| Crystal | Space group | Theory | Lowest zone-center optical phonon frequency (negative if imaginary) [cm⁻¹] |
|---|---|---|---|
| Rb2BaPtO4 | I-4m2 | DFT-PBEsol | 44.73 |
| W2Al | I4/mmm, tetragonal | DFT (LDA) | 148.7 |
| CsKLuInCl6 | R3 | PET-MAD-S 1.6 (machine-learned potential) | 34.56 |
| TaPt8 | I4/mmm, tetragonal | DFT-PBEsol | 91.54 |